| Crystal | Space group | System | Theory | Total energy per atom referenced to zero strain [meV/atom] | Mean in-plane normal stress in the tension-positive convention [GPa] |
|---|---|---|---|---|---|
| ScCu4In3O8 | No. 12 | biaxially strained by +1.6% in the (001) plane | MACE-MPA-0 (machine-learned potential) | 4.435 | 3.155 |